Relaxed structures from a DFT study of Au on Si's site next to interstitial Na in Si (Fd-3m)

They can include metastable forms and reference structures, such as a clean host or a free molecule. Learned potentials proposed many of the starting structures, and made any amorphous part.

A periodic cell (AuNaSi215, charge -1, net moment 1 μB), relaxed in HSE06:
217
Lattice="16.3327 0 0 0 0 16.3327 0 -16.3327 0" pbc="T T T"
Si 6.086 -15.658 0.611
Si 0.689 -15.655 0.681
Na 8.838 -15.621 0.691
Si 11.612 -15.644 0.689
Si 3.395 -12.928 0.685
Si 8.847 -12.882 0.681
Si 14.304 -12.925 0.681
Si 0.676 -10.201 0.68
Si 6.121 -10.203 0.679
Si 11.575 -10.196 0.681
Si 3.396 -7.488 0.68
Si 8.843 -7.482 0.685
Si 14.292 -7.481 0.683
Si 0.683 -4.766 0.68
Si 6.107 -4.764 0.692
Si 11.56 -4.76 0.697
Si 8.815 -2.07 0.704
Si 3.42 -2.044 0.685
Si 14.298 -2.043 0.683
Si 4.771 -14.305 2.006
Si 15.661 -14.293 2.041
Si 2.036 -11.563 2.035
Si 12.971 -11.531 2.037
Si 4.76 -8.846 2.042
Si 10.208 -8.842 2.043
Si 15.652 -8.842 2.04
Si 2.013 -6.154 2.044
Si 7.481 -6.121 2.046
Si 12.931 -6.124 2.045
Si 15.657 -3.406 2.044
Si 2.052 -0.686 2.04
Si 7.476 -11.558 2.052
Si 4.713 -3.457 2.072
Si 10.192 -3.395 2.056
Si 12.941 -0.689 2.054
Si 10.309 -14.192 2.161
Au 7.329 -0.722 2.198
Si 3.434 -15.672 3.393
Si 8.91 -15.654 3.445
Si 14.301 -15.652 3.407
Si 6.137 -12.964 3.392
Si 0.693 -12.936 3.402
Si 3.407 -10.217 3.401
Si 8.849 -10.203 3.407
Si 14.314 -10.192 3.408
Si 0.669 -7.502 3.406
Si 6.122 -7.486 3.405
Si 11.571 -7.485 3.407
Si 3.36 -4.81 3.401
Si 8.834 -4.763 3.42
Si 14.292 -4.763 3.406
Si 0.688 -2.045 3.403
Si 11.559 -2.032 3.416
Si 11.659 -12.845 3.456
Si 6.055 -2.201 3.473
Si 4.778 -11.588 4.75
Si 2.062 -14.309 4.75
Si 7.523 -14.3 4.761
Si 12.953 -14.294 4.787
Si 10.208 -11.552 4.785
Si 15.664 -11.573 4.762
Si 2.045 -8.855 4.763
Si 7.485 -8.846 4.767
Si 12.935 -8.845 4.766
Si 4.758 -6.131 4.769
Si 10.205 -6.126 4.765
Si 15.652 -6.128 4.765
Si 7.456 -3.457 4.815
Si 2.041 -3.411 4.767
Si 12.928 -3.4 4.762
Si 4.765 -0.73 4.763
Si 10.24 -0.653 4.8
Si 15.66 -0.685 4.766
Si 0.692 -15.656 6.121
Si 6.135 -15.671 6.094
Si 3.412 -12.94 6.116
Si 8.843 -12.924 6.135
Si 14.309 -12.928 6.134
Si 0.686 -10.212 6.125
Si 6.126 -10.217 6.12
Si 11.574 -10.197 6.136
Si 3.402 -7.494 6.125
Si 8.847 -7.488 6.13
Si 14.291 -7.484 6.128
Si 0.679 -4.766 6.127
Si 11.566 -4.762 6.124
Si 3.389 -2.043 6.139
Si 8.843 -2.044 6.108
Si 14.294 -2.043 6.127
Si 11.6 -15.658 6.159
Si 6.126 -4.81 6.168
Si 4.777 -14.309 7.466
Si 10.214 -14.289 7.487
Si 15.666 -14.295 7.485
Si 2.049 -11.577 7.478
Si 7.492 -11.561 7.493
Si 12.935 -11.569 7.486
Si 4.765 -8.855 7.482
Si 10.21 -8.842 7.491
Si 15.655 -8.849 7.484
Si 7.483 -6.154 7.515
Si 2.043 -6.129 7.484
Si 12.928 -6.123 7.486
Si 4.76 -3.412 7.486
Si 10.2 -3.398 7.479
Si 15.651 -3.407 7.487
Si 2.032 -0.69 7.496
Si 7.487 -0.686 7.476
Si 12.954 -0.68 7.507
Si 3.406 -15.656 8.836
Si 8.847 -15.655 8.839
Si 0.685 -12.93 8.842
Si 6.125 -12.936 8.835
Si 11.572 -12.928 8.847
Si 3.402 -10.212 8.841
Si 14.293 -10.207 8.847
Si 0.681 -7.487 8.846
Si 11.57 -7.483 8.849
Si 3.4 -4.767 8.848
Si 8.847 -4.766 8.844
Si 14.289 -4.765 8.848
Si 6.125 -2.045 8.84
Si 11.57 -2.045 8.844
Si 14.307 -15.652 8.853
Si 8.847 -10.2 8.852
Si 6.121 -7.502 8.858
Si 0.675 -2.046 8.852
Si 2.042 -14.295 10.195
Si 7.486 -14.293 10.199
Si 12.938 -14.289 10.203
Si 4.765 -11.573 10.196
Si 10.212 -11.563 10.204
Si 15.655 -11.57 10.205
Si 2.043 -8.849 10.205
Si 7.487 -8.842 10.208
Si 12.931 -8.846 10.208
Si 4.761 -6.128 10.208
Si 10.206 -6.125 10.206
Si 15.652 -6.125 10.208
Si 2.039 -3.407 10.208
Si 7.483 -3.406 10.203
Si 12.927 -3.404 10.208
Si 4.761 -0.685 10.2
Si 10.208 -0.682 10.202
Si 15.655 -0.682 10.205
Si 6.12 -10.192 11.546
Si 0.674 -15.652 11.553
Si 6.12 -15.652 11.558
Si 11.574 -15.651 11.557
Si 3.394 -12.929 11.551
Si 8.847 -12.925 11.556
Si 14.292 -12.928 11.568
Si 0.68 -10.207 11.567
Si 11.568 -10.204 11.571
Si 3.399 -7.485 11.569
Si 8.844 -7.481 11.568
Si 14.29 -7.485 11.57
Si 0.679 -4.765 11.571
Si 6.121 -4.764 11.567
Si 11.568 -4.77 11.565
Si 3.4 -2.043 11.565
Si 8.845 -2.043 11.561
Si 14.301 -2.045 11.559
Si 4.741 -14.295 12.907
Si 10.215 -14.284 12.913
Si 15.658 -14.289 12.923
Si 2.041 -11.57 12.925
Si 12.93 -11.566 12.93
Si 7.491 -11.531 12.89
Si 4.761 -8.846 12.926
Si 10.209 -8.837 12.929
Si 15.652 -8.846 12.929
Si 2.041 -6.123 12.932
Si 7.482 -6.125 12.928
Si 12.929 -6.124 12.931
Si 4.764 -3.401 12.93
Si 10.196 -3.418 12.919
Si 15.652 -3.404 12.933
Si 2.02 -0.681 12.906
Si 7.473 -0.69 12.918
Si 12.952 -0.673 12.908
Si 8.84 -15.644 14.247
Si 6.072 -12.845 14.201
Si 11.626 -2.089 14.233
Si 3.369 -15.658 14.26
Si 14.303 -15.651 14.287
Si 0.681 -12.928 14.289
Si 11.57 -12.929 14.29
Si 3.392 -10.198 14.286
Si 8.846 -10.196 14.285
Si 14.289 -10.204 14.292
Si 0.678 -7.484 14.291
Si 6.12 -7.486 14.289
Si 11.565 -7.477 14.295
Si 3.403 -4.762 14.293
Si 8.831 -4.763 14.297
Si 14.295 -4.77 14.293
Si 0.684 -2.045 14.29
Si 6.111 -2.034 14.297
Si 7.369 -14.192 15.549
Si 2.041 -14.29 15.646
Si 12.946 -14.285 15.646
Si 10.215 -11.553 15.645
Si 15.656 -11.564 15.648
Si 10.272 -0.774 15.587
Si 4.728 -0.656 15.619
Si 4.743 -11.553 15.652
Si 2.036 -8.843 15.65
Si 7.484 -8.842 15.652
Si 12.931 -8.837 15.651
Si 4.762 -6.126 15.655
Si 10.202 -6.116 15.658
Si 15.654 -6.125 15.654
Si 2.049 -3.398 15.66
Si 7.47 -3.399 15.662
Si 12.94 -3.418 15.664
Si 15.658 -0.682 15.652

A periodic cell (AuNaSi215), relaxed in HSE06:
217
Lattice="16.3327 0 0 0 0 16.3327 0 -16.3327 0" pbc="T T T"
Si 0.681 -15.652 0.68
Si 6.124 -15.639 0.676
Si 11.571 -15.639 0.685
Si 3.402 -12.93 0.679
Si 8.847 -12.929 0.68
Si 14.292 -12.93 0.682
Si 0.681 -10.208 0.68
Si 6.124 -10.221 0.682
Si 11.571 -10.221 0.679
Si 3.401 -7.494 0.682
Si 8.847 -7.499 0.68
Si 14.293 -7.494 0.679
Si 0.681 -4.767 0.68
Si 6.122 -4.767 0.681
Si 11.572 -4.767 0.68
Si 3.399 -2.038 0.678
Si 8.847 -2.036 0.68
Si 14.295 -2.038 0.682
Si 4.764 -14.286 2.042
Si 10.209 -14.282 2.047
Si 15.652 -14.291 2.041
Si 2.041 -11.569 2.041
Si 7.487 -11.572 2.044
Si 12.93 -11.575 2.046
Si 4.764 -8.857 2.038
Si 10.208 -8.864 2.034
Si 15.65 -8.852 2.044
Si 2.027 -6.132 2.026
Si 7.484 -6.135 2.033
Si 12.934 -6.131 2.035
Si 4.756 -3.403 2.032
Si 10.21 -3.403 2.033
Si 15.669 -3.4 2.024
Si 2.04 -0.679 2.039
Si 7.484 -0.669 2.032
Si 12.934 -0.672 2.035
Si 8.85 -15.653 3.399
Si 3.395 -15.647 3.395
Si 14.289 -15.648 3.405
Si 0.679 -12.93 3.401
Si 6.125 -12.927 3.404
Si 11.565 -12.923 3.416
Si 3.404 -10.212 3.404
Si 8.843 -10.208 3.406
Si 14.288 -10.212 3.405
Si 0.682 -7.494 3.401
Si 6.119 -7.491 3.394
Si 11.571 -7.504 3.384
Si 3.367 -4.761 3.367
Si 8.848 -4.771 3.383
Si 14.33 -4.773 3.363
Si 0.679 -2.038 3.399
Si 6.121 -2.034 3.381
Si 11.579 -2.043 3.385
Si 4.702 -6.137 4.701
Si 10.212 -6.143 4.731
Si 7.467 -3.415 4.725
Si 13 -3.391 4.693
Si 4.746 -0.689 4.746
Si 2.043 -14.286 4.763
Si 7.495 -14.284 4.758
Si 12.924 -14.294 4.769
Si 4.77 -11.563 4.769
Si 10.207 -11.555 4.777
Si 15.647 -11.575 4.764
Si 2.038 -8.857 4.763
Si 7.49 -8.834 4.764
Si 12.929 -8.848 4.765
Si 15.659 -6.131 4.76
Si 2.033 -3.403 4.756
Si 10.214 -0.69 4.751
Si 15.658 -0.672 4.76
Si 11.708 -4.828 5.985
Si 6.023 -4.75 6.022
Si 11.567 -15.666 6.127
Si 0.677 -15.639 6.123
Si 6.086 -15.627 6.085
Si 3.405 -12.926 6.124
Si 8.847 -12.925 6.133
Si 14.278 -12.923 6.128
Si 0.682 -10.221 6.123
Si 6.128 -10.193 6.128
Si 11.55 -10.173 6.144
Si 3.395 -7.491 6.118
Si 14.31 -7.504 6.122
Si 8.817 -7.431 6.129
Si 0.681 -4.767 6.122
Si 8.879 -2.11 6.076
Si 3.381 -2.034 6.12
Si 14.308 -2.043 6.115
Si 10.346 -3.613 7.347
Si 7.37 -6.03 7.37
Si 7.419 -0.673 7.419
Si 4.759 -14.284 7.494
Si 10.209 -14.297 7.485
Si 15.647 -14.282 7.485
Si 2.045 -11.572 7.486
Si 7.491 -11.553 7.49
Si 12.916 -11.555 7.487
Si 15.659 -8.864 7.485
Si 4.765 -8.834 7.49
Si 10.191 -8.783 7.502
Si 2.033 -6.135 7.483
Si 12.963 -6.143 7.482
Si 4.725 -3.415 7.466
Si 15.661 -3.403 7.484
Si 2.032 -0.669 7.484
Si 12.943 -0.69 7.48
Si 3.399 -15.653 8.849
Si 8.847 -15.66 8.846
Si 14.295 -15.653 8.844
Si 0.681 -12.929 8.847
Si 6.133 -12.925 8.846
Si 11.561 -12.925 8.847
Si 3.406 -10.208 8.843
Si 8.847 -10.178 8.847
Si 0.681 -7.499 8.847
Si 6.129 -7.431 8.817
Au 8.847 -4.892 8.846
Si 3.383 -4.772 8.848
Si 14.311 -4.771 8.845
Na 8.847 -2.205 8.846
Si 11.618 -2.11 8.814
Si 0.681 -2.036 8.847
Si 14.288 -10.208 8.851
Si 11.565 -7.431 8.877
Si 6.076 -2.11 8.879
Si 2.048 -14.282 10.208
Si 7.486 -14.298 10.208
Si 12.936 -14.284 10.199
Si 4.778 -11.555 10.206
Si 10.204 -11.553 10.203
Si 15.65 -11.572 10.207
Si 2.035 -8.864 10.208
Si 7.503 -8.784 10.191
Si 12.93 -8.834 10.203
Si 4.731 -6.143 10.212
Si 15.661 -6.135 10.21
Si 2.033 -3.403 10.209
Si 12.969 -3.415 10.227
Si 4.751 -0.69 10.213
Si 15.662 -0.669 10.209
Si 10.324 -6.03 10.324
Si 7.348 -3.614 10.346
Si 10.275 -0.673 10.274
Si 6.145 -10.173 11.549
Si 6.128 -15.666 11.566
Si 0.685 -15.639 11.57
Si 11.609 -15.627 11.608
Si 3.416 -12.923 11.565
Si 8.848 -12.925 11.56
Si 14.289 -12.927 11.569
Si 0.679 -10.221 11.57
Si 11.566 -10.193 11.565
Si 3.384 -7.504 11.571
Si 14.3 -7.491 11.575
Si 8.877 -7.431 11.565
Si 0.68 -4.768 11.572
Si 8.815 -2.11 11.617
Si 3.386 -2.043 11.578
Si 14.313 -2.034 11.573
Si 5.986 -4.829 11.708
Si 11.672 -4.75 11.671
Si 4.77 -14.294 12.924
Si 10.2 -14.284 12.935
Si 15.651 -14.286 12.93
Si 2.047 -11.575 12.929
Si 7.488 -11.555 12.916
Si 12.924 -11.563 12.924
Si 15.656 -8.857 12.93
Si 4.765 -8.849 12.928
Si 10.204 -8.834 12.929
Si 2.035 -6.131 12.934
Si 15.662 -3.403 12.937
Si 2.036 -0.672 12.933
Si 7.48 -0.69 12.942
Si 12.948 -0.689 12.947
Si 7.482 -6.143 12.963
Si 12.993 -6.137 12.992
Si 4.694 -3.391 13
Si 10.228 -3.415 12.969
Si 8.845 -15.653 14.294
Si 3.405 -15.648 14.289
Si 14.299 -15.647 14.298
Si 0.682 -12.93 14.292
Si 6.129 -12.923 14.277
Si 11.57 -12.927 14.289
Si 3.406 -10.212 14.288
Si 8.851 -10.208 14.288
Si 14.29 -10.212 14.29
Si 0.679 -7.494 14.292
Si 6.123 -7.504 14.31
Si 11.575 -7.491 14.299
Si 3.364 -4.774 14.33
Si 8.846 -4.772 14.311
Si 14.327 -4.761 14.326
Si 0.683 -2.038 14.294
Si 6.115 -2.043 14.308
Si 11.574 -2.034 14.312
Si 7.486 -14.282 15.646
Si 4.765 -11.575 15.647
Si 10.207 -11.572 15.649
Si 2.044 -8.852 15.649
Si 2.042 -14.291 15.652
Si 12.931 -14.286 15.651
Si 15.653 -11.569 15.652
Si 7.486 -8.864 15.659
Si 12.931 -8.857 15.656
Si 4.76 -6.131 15.658
Si 10.211 -6.135 15.661
Si 15.668 -6.132 15.667
Si 2.025 -3.4 15.669
Si 7.485 -3.403 15.66
Si 12.938 -3.403 15.661
Si 4.76 -0.672 15.658
Si 10.21 -0.669 15.661
Si 15.655 -0.679 15.654

A periodic cell (AuNaSi215, charge +1, net moment 1 μB), relaxed in HSE06:
217
Lattice="16.3327 0 0 0 0 16.3327 0 -16.3327 0" pbc="T T T"
Si 0.681 -15.651 0.68
Si 6.123 -15.642 0.681
Si 11.571 -15.642 0.679
Si 3.401 -12.929 0.68
Si 8.847 -12.927 0.68
Si 14.293 -12.929 0.68
Si 0.681 -10.209 0.68
Si 6.123 -10.217 0.684
Si 11.571 -10.217 0.676
Si 3.401 -7.493 0.685
Si 8.847 -7.498 0.68
Si 14.293 -7.493 0.676
Si 0.681 -4.768 0.68
Si 6.121 -4.767 0.682
Si 11.573 -4.767 0.678
Si 3.398 -2.039 0.682
Si 8.847 -2.038 0.68
Si 14.296 -2.039 0.679
Si 4.763 -14.285 2.044
Si 10.211 -14.284 2.041
Si 15.653 -14.29 2.04
Si 2.042 -11.569 2.041
Si 7.486 -11.569 2.043
Si 12.931 -11.572 2.042
Si 4.763 -8.854 2.042
Si 10.21 -8.861 2.032
Si 15.652 -8.85 2.041
Si 2.036 -6.131 2.036
Si 7.485 -6.133 2.032
Si 12.937 -6.129 2.032
Si 4.758 -3.403 2.035
Si 10.212 -3.402 2.031
Si 15.671 -3.399 2.022
Si 2.04 -0.678 2.039
Si 7.486 -0.673 2.034
Si 12.936 -0.671 2.031
Si 8.849 -15.652 3.395
Si 3.395 -15.647 3.395
Si 14.292 -15.649 3.401
Si 0.681 -12.929 3.401
Si 6.125 -12.924 3.403
Si 11.569 -12.927 3.407
Si 3.405 -10.211 3.405
Si 8.85 -10.209 3.403
Si 14.292 -10.212 3.401
Si 0.685 -7.493 3.401
Si 6.125 -7.487 3.398
Si 11.577 -7.505 3.38
Si 3.387 -4.76 3.387
Si 8.852 -4.771 3.381
Si 14.334 -4.774 3.359
Si 0.682 -2.039 3.397
Si 6.12 -2.036 3.385
Si 11.582 -2.042 3.382
Si 4.735 -6.135 4.734
Si 10.222 -6.137 4.725
Si 7.479 -3.412 4.727
Si 13.007 -3.387 4.687
Si 4.746 -0.689 4.746
Si 10.224 -0.682 4.745
Si 2.044 -14.285 4.763
Si 7.495 -14.282 4.753
Si 12.93 -14.291 4.763
Si 4.769 -11.563 4.769
Si 10.209 -11.564 4.769
Si 15.652 -11.572 4.762
Si 2.042 -8.854 4.763
Si 12.933 -8.85 4.761
Si 7.487 -8.841 4.761
Si 15.661 -6.129 4.757
Si 2.036 -3.404 4.758
Si 15.662 -0.672 4.757
Si 11.712 -4.82 5.981
Si 11.571 -15.658 6.123
Si 0.682 -15.642 6.122
Si 6.078 -15.616 6.078
Si 3.403 -12.924 6.125
Si 8.848 -12.926 6.128
Si 14.287 -12.927 6.124
Si 0.685 -10.217 6.122
Si 6.131 -10.197 6.13
Si 11.564 -10.195 6.129
Si 3.398 -7.487 6.124
Si 8.856 -7.46 6.119
Si 14.313 -7.504 6.116
Si 0.682 -4.767 6.121
Si 6.074 -4.738 6.074
Si 8.872 -2.084 6.07
Si 3.386 -2.036 6.12
Si 14.312 -2.042 6.111
Si 10.359 -3.58 7.332
Si 7.395 -6.125 7.394
Si 7.416 -0.651 7.415
Si 4.754 -14.282 7.495
Si 10.212 -14.292 7.481
Si 15.652 -14.284 7.483
Si 2.044 -11.569 7.486
Si 7.488 -11.563 7.488
Si 12.925 -11.564 7.484
Si 15.661 -8.861 7.483
Si 4.762 -8.841 7.487
Si 10.202 -8.826 7.491
Si 2.033 -6.133 7.485
Si 12.968 -6.137 7.472
Si 4.728 -3.412 7.479
Si 15.662 -3.402 7.481
Si 2.035 -0.674 7.485
Si 12.948 -0.682 7.47
Si 3.396 -15.652 8.849
Si 14.298 -15.652 8.844
Si 8.847 -15.642 8.847
Si 0.681 -12.927 8.846
Si 6.128 -12.926 8.847
Si 11.566 -12.926 8.846
Si 3.404 -10.208 8.85
Si 8.847 -10.197 8.846
Si 14.29 -10.208 8.843
Si 0.681 -7.497 8.846
Si 11.574 -7.459 8.838
Au 8.848 -4.832 8.846
Si 14.312 -4.771 8.842
Na 8.847 -2.158 8.846
Si 11.622 -2.085 8.821
Si 0.681 -2.038 8.846
Si 6.12 -7.459 8.855
Si 3.382 -4.771 8.851
Si 6.072 -2.085 8.872
Si 2.042 -14.284 10.21
Si 7.482 -14.292 10.212
Si 12.94 -14.282 10.198
Si 4.769 -11.564 10.209
Si 10.205 -11.563 10.205
Si 15.65 -11.569 10.207
Si 2.033 -8.861 10.209
Si 7.492 -8.826 10.202
Si 12.932 -8.841 10.206
Si 4.726 -6.137 10.221
Si 15.661 -6.133 10.208
Si 2.032 -3.402 10.212
Si 12.965 -3.413 10.214
Si 4.746 -0.682 10.223
Si 15.659 -0.674 10.208
Si 10.298 -6.125 10.3
Si 10.278 -0.651 10.278
Si 7.335 -3.581 10.359
Si 6.123 -15.659 11.57
Si 0.68 -15.642 11.57
Si 11.615 -15.616 11.615
Si 3.407 -12.927 11.569
Si 8.846 -12.926 11.565
Si 14.291 -12.924 11.568
Si 0.676 -10.217 11.571
Si 6.13 -10.195 11.564
Si 11.563 -10.197 11.563
Si 3.381 -7.505 11.577
Si 8.838 -7.46 11.575
Si 14.296 -7.487 11.569
Si 0.679 -4.767 11.572
Si 11.62 -4.738 11.62
Si 8.822 -2.084 11.622
Si 3.382 -2.042 11.582
Si 14.308 -2.036 11.573
Si 5.982 -4.82 11.712
Si 4.764 -14.292 12.93
Si 10.198 -14.282 12.94
Si 15.65 -14.285 12.93
Si 2.042 -11.572 12.931
Si 7.485 -11.564 12.924
Si 12.925 -11.563 12.924
Si 4.761 -8.851 12.932
Si 15.652 -8.854 12.93
Si 10.207 -8.841 12.933
Si 2.033 -6.129 12.936
Si 15.658 -3.404 12.935
Si 2.032 -0.672 12.936
Si 7.47 -0.682 12.948
Si 12.948 -0.689 12.947
Si 7.472 -6.137 12.968
Si 12.959 -6.135 12.959
Si 4.688 -3.388 13.006
Si 10.215 -3.412 12.965
Si 8.844 -15.652 14.298
Si 3.401 -15.649 14.292
Si 14.299 -15.647 14.298
Si 0.68 -12.929 14.292
Si 6.125 -12.927 14.286
Si 11.569 -12.924 14.29
Si 3.401 -10.212 14.292
Si 8.844 -10.209 14.29
Si 14.289 -10.211 14.288
Si 0.676 -7.493 14.292
Si 6.116 -7.505 14.313
Si 11.569 -7.487 14.295
Si 3.36 -4.774 14.333
Si 8.842 -4.771 14.312
Si 14.307 -4.76 14.306
Si 0.679 -2.039 14.295
Si 6.112 -2.042 14.311
Si 11.574 -2.036 14.308
Si 12.931 -14.285 15.649
Si 10.208 -11.569 15.65
Si 2.041 -14.29 15.653
Si 7.483 -14.284 15.652
Si 4.762 -11.572 15.651
Si 15.652 -11.569 15.651
Si 2.041 -8.85 15.652
Si 7.484 -8.861 15.661
Si 12.931 -8.854 15.651
Si 4.757 -6.129 15.661
Si 10.209 -6.133 15.661
Si 15.658 -6.131 15.657
Si 2.023 -3.399 15.67
Si 7.482 -3.402 15.662
Si 12.936 -3.403 15.658
Si 4.758 -0.672 15.662
Si 10.208 -0.673 15.658
Si 15.654 -0.678 15.654

A periodic cell (AuNaSi215, charge -1, net moment 1 μB), relaxed in HSE06:
217
Lattice="16.3327 0 0 0 0 16.3327 0 -16.3327 0" pbc="T T T"
Si 0.681 -15.653 0.68
Si 6.124 -15.646 0.678
Si 11.57 -15.646 0.682
Si 3.402 -12.93 0.679
Si 8.847 -12.929 0.68
Si 14.292 -12.93 0.681
Si 0.681 -10.208 0.68
Si 6.123 -10.215 0.681
Si 11.571 -10.215 0.679
Si 3.402 -7.491 0.681
Si 8.847 -7.495 0.68
Si 14.291 -7.491 0.679
Si 0.681 -4.768 0.68
Si 6.124 -4.768 0.681
Si 11.57 -4.768 0.679
Si 3.401 -2.041 0.68
Si 8.847 -2.041 0.68
Si 14.293 -2.041 0.68
Si 4.763 -14.289 2.042
Si 10.209 -14.281 2.039
Si 15.652 -14.292 2.041
Si 2.042 -11.569 2.041
Si 7.487 -11.574 2.037
Si 12.93 -11.572 2.044
Si 4.765 -8.852 2.04
Si 10.208 -8.859 2.037
Si 15.65 -8.85 2.043
Si 2.03 -6.13 2.029
Si 7.485 -6.133 2.038
Si 12.932 -6.13 2.038
Si 4.759 -3.405 2.037
Si 10.208 -3.405 2.038
Si 15.668 -3.402 2.026
Si 2.039 -0.682 2.039
Si 7.484 -0.676 2.036
Si 12.933 -0.677 2.036
Si 3.396 -15.651 3.395
Si 14.29 -15.651 3.403
Si 8.851 -15.645 3.389
Si 0.679 -12.93 3.402
Si 6.123 -12.925 3.399
Si 11.567 -12.925 3.41
Si 3.404 -10.21 3.403
Si 8.842 -10.216 3.396
Si 14.288 -10.209 3.405
Si 0.681 -7.491 3.402
Si 6.121 -7.491 3.401
Si 11.566 -7.496 3.393
Si 3.377 -4.766 3.376
Si 8.848 -4.771 3.395
Si 14.324 -4.77 3.369
Si 0.681 -2.041 3.4
Si 6.128 -2.044 3.394
Si 11.577 -2.042 3.391
Si 4.723 -6.127 4.722
Si 12.986 -3.399 4.707
Si 4.748 -0.692 4.747
Si 10.21 -0.674 4.742
Si 2.042 -14.289 4.763
Si 7.493 -14.28 4.752
Si 12.927 -14.292 4.766
Si 4.768 -11.564 4.767
Si 10.208 -11.559 4.77
Si 15.649 -11.572 4.763
Si 2.04 -8.852 4.764
Si 7.495 -8.85 4.755
Si 12.927 -8.848 4.766
Si 10.205 -6.143 4.751
Si 15.655 -6.13 4.762
Si 2.038 -3.405 4.759
Si 7.475 -3.418 4.751
Si 15.657 -0.677 4.76
Si 11.677 -4.809 6.017
Si 11.57 -15.661 6.124
Si 0.679 -15.646 6.123
Si 6.082 -15.618 6.081
Si 3.4 -12.924 6.122
Si 8.846 -12.923 6.128
Si 14.283 -12.925 6.126
Si 0.681 -10.215 6.123
Si 6.125 -10.197 6.125
Si 11.553 -10.182 6.141
Si 3.401 -7.491 6.12
Si 8.808 -7.461 6.125
Si 14.301 -7.497 6.127
Si 0.682 -4.768 6.123
Si 6.07 -4.781 6.069
Si 8.892 -2.082 6.076
Si 3.394 -2.044 6.127
Si 14.303 -2.042 6.117
Si 7.415 -6.086 7.417
Si 10.324 -3.562 7.371
Si 7.415 -0.655 7.414
Si 4.753 -14.28 7.493
Si 10.212 -14.291 7.482
Si 15.654 -14.281 7.484
Si 2.037 -11.574 7.486
Si 7.489 -11.556 7.488
Si 12.923 -11.559 7.485
Si 4.754 -8.851 7.494
Si 15.657 -8.859 7.485
Si 10.196 -8.799 7.497
Si 2.039 -6.133 7.484
Si 12.943 -6.143 7.488
Si 4.751 -3.418 7.474
Si 15.656 -3.405 7.485
Si 2.036 -0.676 7.484
Si 12.952 -0.673 7.484
Si 3.39 -15.645 8.85
Si 8.847 -15.642 8.847
Si 14.304 -15.645 8.843
Si 0.68 -12.929 8.846
Si 6.129 -12.923 8.846
Si 11.565 -12.923 8.847
Si 3.396 -10.217 8.842
Si 8.847 -10.185 8.846
Si 0.681 -7.495 8.846
Si 6.125 -7.462 8.808
Au 8.847 -4.853 8.844
Si 3.395 -4.771 8.848
Si 14.299 -4.771 8.845
Na 8.848 -2.151 8.847
Si 11.619 -2.081 8.802
Si 0.681 -2.041 8.846
Si 14.297 -10.216 8.851
Si 11.567 -7.46 8.884
Si 6.077 -2.083 8.891
Si 2.04 -14.281 10.208
Si 7.482 -14.291 10.211
Si 12.942 -14.28 10.2
Si 4.771 -11.559 10.208
Si 10.205 -11.556 10.205
Si 15.656 -11.573 10.207
Si 2.037 -8.859 10.208
Si 7.497 -8.799 10.196
Si 12.938 -8.849 10.198
Si 4.751 -6.144 10.205
Si 15.655 -6.133 10.208
Si 2.038 -3.405 10.208
Si 12.943 -3.417 10.219
Si 4.743 -0.674 10.209
Si 15.658 -0.676 10.209
Si 10.276 -6.083 10.277
Si 7.373 -3.564 10.323
Si 10.28 -0.655 10.279
Si 6.124 -15.661 11.569
Si 0.683 -15.646 11.57
Si 11.613 -15.617 11.612
Si 3.41 -12.926 11.567
Si 8.847 -12.923 11.565
Si 14.294 -12.924 11.57
Si 0.68 -10.215 11.57
Si 6.141 -10.183 11.552
Si 11.568 -10.197 11.568
Si 3.393 -7.497 11.566
Si 8.884 -7.461 11.568
Si 14.293 -7.49 11.572
Si 0.68 -4.768 11.569
Si 11.624 -4.779 11.623
Si 8.803 -2.082 11.618
Si 3.392 -2.042 11.576
Si 14.3 -2.044 11.566
Si 6.018 -4.81 11.676
Si 4.767 -14.292 12.927
Si 10.201 -14.28 12.941
Si 15.652 -14.289 12.93
Si 2.045 -11.572 12.929
Si 7.485 -11.559 12.923
Si 12.926 -11.564 12.926
Si 15.653 -8.852 12.929
Si 4.766 -8.848 12.927
Si 10.199 -8.849 12.938
Si 2.038 -6.13 12.931
Si 7.488 -6.144 12.943
Si 10.22 -3.417 12.943
Si 15.656 -3.405 12.934
Si 2.037 -0.677 12.932
Si 12.947 -0.692 12.946
Si 12.971 -6.126 12.97
Si 4.708 -3.399 12.985
Si 7.484 -0.674 12.951
Si 3.404 -15.651 14.29
Si 14.298 -15.651 14.298
Si 8.843 -15.645 14.303
Si 0.682 -12.93 14.291
Si 6.127 -12.926 14.283
Si 11.571 -12.924 14.293
Si 3.405 -10.21 14.288
Si 8.852 -10.216 14.297
Si 14.29 -10.21 14.29
Si 0.68 -7.491 14.291
Si 6.127 -7.497 14.301
Si 11.573 -7.49 14.292
Si 3.37 -4.77 14.324
Si 8.846 -4.771 14.298
Si 14.317 -4.766 14.316
Si 0.681 -2.041 14.293
Si 6.117 -2.042 14.302
Si 11.567 -2.044 14.3
Si 4.764 -11.572 15.649
Si 2.044 -8.85 15.65
Si 2.042 -14.292 15.652
Si 7.485 -14.281 15.654
Si 12.931 -14.289 15.651
Si 10.207 -11.573 15.656
Si 15.652 -11.569 15.652
Si 7.486 -8.859 15.657
Si 12.929 -8.852 15.653
Si 4.762 -6.13 15.655
Si 10.209 -6.133 15.655
Si 15.664 -6.13 15.663
Si 2.027 -3.402 15.667
Si 7.485 -3.405 15.655
Si 12.935 -3.405 15.656
Si 4.761 -0.677 15.657
Si 10.21 -0.676 15.657
Si 15.655 -0.681 15.654
